Q: What does r2SCAN+rVV10 give for Ag3GaSnO5 (space group I4mm, #107)?
A: The mass density is 7.26 g/cm3, the energy relative to competing phases is 300 meV/atom, the cohesive energy is 3.95 eV atom⁻¹ and the density of states at the Fermi energy is 0.08 per eV per atom.

Q: What does r²SCAN give for ZrTa2C2 (space group Fddd)?
A: The mass density is 11.57 g/cm3, the energy relative to competing phases is 92 meV/atom, the cohesive energy is 8.09 eV atom⁻¹ and the density of states at the Fermi energy is 0.51 per eV per atom.